| compound | symmetry | case | method | remark | result |
|---|---|---|---|---|---|
| O3 Si1 Sr1 | P-1, #2 | Y at the Sr position (site 3 of 3), 1 out of 6 | DD-r2SCANH | - | calculated largest gap near EF 5.492 eV; calculated highest occupied to lowest unoccupied eigenvalue gap 1.998 eV; cell spin magnetic moment 1 Bohr magnetons; highest spin moment of any atom 0.337 Bohr magnetons |
| NbNiGe | Pnma | (100) surface, 12.5 Å film | HSE03 | - | WF 4.76 eV |
| B2 Ge1 Mn1 O6 | R-3, #148 | Sn at the B position, 1 out of 8 | HSE06 hybrid DFT | doubtful: the moment doesn't fit the electron count, so bands are partly filled on this k-mesh | calculated largest gap near EF 3.676 eV; calculated highest occupied to lowest unoccupied eigenvalue gap 0.000 eV; cell spin magnetic moment 19.75 Bohr magnetons; highest spin moment of any atom 4.622 Bohr magnetons |
| Al2 In3 N1 P4 | Cm, #8 | neutral interstitial Li, 30-atom supercell, elemental reference states | r2SCAN+D3(BJ) | doubtful: it includes the strain energy of another functional's geometry | E_f -0.13 eV |
| AuSn2Sb | R3m | (11-20) surface, 4.1 Å film | r2SCAN meta-GGA | - | γ_surf 0.38 J/m^2 |
| CoGeTe | Pbca | neutral Te-on-Ge antisite, 24-atom cell | DFT-LDA | doubtful | cell spin magnetic moment 0.001 Bohr magnetons |
| Co4 Fe1 Ga3 | P4/mmm, #123 | - | MS-B86bl | doubtful | spin polarization ratio near the Fermi energy 15.39 % |
| skutterudite BaRu4Sb12 | - | - | r2SCAN meta-GGA | - | mean density of states in a window of roughly ±0.4 eV centred on EF 0.638 states/eV per atom |